Calculated properties

Calculations on Li7AgCo8C32O32 in R3m with r²SCAN yield an atomic volume of 17 Å^3/atom. With r²SCAN, we obtain for Ta2Co3Si in P63/mmc a bulk modulus B_0 of 266 GPa. Calculations on CsPaAs2 in P63/mmc with r²SCAN yield a G-modulus of 22 GPa and a modulus of elasticity of 56 GPa. With r2SCAN+rVV10, we obtain for the (11-1) surface of Ag3SbTe4 in C2/m a surface energy γ of 0.5 J m-2. With r2SCAN+rVV10, we obtain for Tl4TiO4 in P42/n a hydrogenic donor binding energy of 26.9 meV, a donor Bohr radius of 15.4 Å and an ε_static (point-charge screening) of 17.5. Calculations on cinnabar-type mercury telluride with HSE06+D3 yield a calculated min. direct gap of 1.10 eV, a calculated SOC-corrected band gap of 0.78 eV, a theoretical density of 9.32 g/cm³ and an energy above the convex hull of competing phases of 12 meV per atom. Experimentally, HgTe (F-43m) has a band gap of 0.0 eV (300 K) and a density of 8.081 g/cm³ (single crystal, 290 K). Experimentally, HgTe (phase not stated) has a band gap of 0.0 eV (zero-gap material). Calculations on Ba5NiPd3Zn in Cmc21 with r²SCAN yield a G-modulus of 12 GPa and a modulus of elasticity of 32 GPa. Calculations on ZnBeSe2 in Pmn21 with r²SCAN yield a calculated min. direct gap of 2.63 eV. Calculations on YSc7O12 in C2/c with HSE yield a calculated band gap of 5.8 eV. Calculations on Th3As5S in Pmmn with r²SCAN yield a G-modulus of 47 GPa and a modulus of elasticity of 122 GPa. With r2SCAN+rVV10, we obtain for the (10-10) surface of NaMo3Se3 in P63/m a surface energy γ of 0.3 J m-2. With r2SCAN+rVV10, we obtain for the (001) surface of PbZn31Te32 in Pm a surface energy γ of 0.5 J m-2. Calculations on Rb6PtAu5SnSb3 in Pm with r2SCAN+rVV10 yield a net magnetization of 0.0 μ_B/atom. Calculations on Cs2GeSb2 in Ibam with r²SCAN yield a bulk modulus B_0 of 14 GPa. Calculations on KMnAs4 in C2 with r²SCAN yield a calculated min. direct gap of 0.44 eV. Calculations on Cr3Mn10Si5 in I4mm with r²SCAN yield an atomic volume of 13 Å^3/atom.